When orthorhombic Ag3PSe4 (#31) is calculated with r²SCAN, the formation energy is -0.16 eV/atom. We ran r²SCAN+rVV10 on trigonal KAsF6 (#147) and found that its formation energy is -2.65 eV/atom. When hexagonal AgNb3S6 (#189) is calculated with vdW-DF3-opt2, the formation energy is -1.01 eV/atom. When monoclinic BiO(NO3) (#8) is calculated with r²SCAN+rVV10, the formation energy is -0.70 eV/atom. We ran r²SCAN on orthorhombic AsO2 (#62) and found that its formation energy is -1.24 eV/atom. Experimentally, As2O4 (phase not stated) has a formation enthalpy of -734.8 kJ/mol, or -1.269 eV/atom (298 K). We ran r²SCAN on LaAlSi (I41md) and found that its formation energy is -0.74 eV/atom. When NaCaNbS4 (Pnma) is calculated with r²SCAN, the formation energy is -1.54 eV/atom. We ran r²SCAN on hexagonal Li2Sb (#189) and found that its formation energy is -0.67 eV/atom.